Crystal & Case & Method & Remark & Transition level above valence band of 4H-SiC (0/-2) [eV] \\
\hline
B_C–H complex near the interface between SiO$_{2}$ and the polar faces of 4H-SiC & 3.8 Å into the 4H-SiC from interface 1, the Si face, (0001), of 4H-SiC against SiO2 & HISS & one site in one model; the passivant doesn't stay bonded at the defect; the same calculation in HSE06 missed its lab check & 3.26 \\